r2SCAN molecular dynamics gives one impact of a neutral 50 eV Ar atom on Cl/Si(100)-(2×1) (two Cl per dimer, one on each atom) (incident at 55° from the normal, on a line that passes 0.91 Å from Cl 1.9 Å above the top and 1.65 Å from Si 1.2 Å below the top, slab at 0 K, depths below the host's highest atom, negative above it) (remark: one trajectory, not a mean) a shortest projectile–atom distance in the 25.9 fs snapshot of 2.50 Å, a shortest projectile–atom distance in the 30.2 fs snapshot of 1.94 Å, a shortest projectile–atom distance in the 37 fs snapshot of 1.51 Å, a shortest projectile–atom distance in the 70.9 fs snapshot of 2.07 Å, a shortest projectile–atom distance in the 131.6 fs snapshot of 2.61 Å and a shortest projectile–atom distance in the 210.2 fs snapshot of 2.89 Å.